First-principles data

1. Al(N(CH3)3) adsorbed on Al/Ir-terminated IrAl(110): rev-vdW-DF2 nearest surface Ir distance from adsorbate Al 2.37 Å, minimum Al(ads)-Al(surf) bond distance 2.83 Å, d(Al–N) in the adsorbate 2.03 Å, d(C–N) in the adsorbate 1.49 Å